Simulation summary

formula & symmetry & method & result \\
\hline
Ti2CO & P4/mmm & HSE & calculated band gap 0.00 eV \\
Ba1 Mg2 Si2 Sr1 & P4mm & r²SCAN & a-axis lattice constant 4.592 Å; c 7.720 Å; ρ$_{calc}$ 3.363 g/cm^3; mean nearest-neighbour (NN) spacing 2.999 Å; average bond length from Mg to its 4 closest atoms 2.804 Å \\